According to r²SCAN, MoMnP in Pnma, #62 has a log moment slope with log volume of 2.15 and a hydrostatic bulk modulus of 198 GPa. According to r²SCAN, KCuFeS2 in I-4m2 has a hole mass (in the ab plane) of 4.1 m_e and a hole mass (along c) of 9.1 m_e.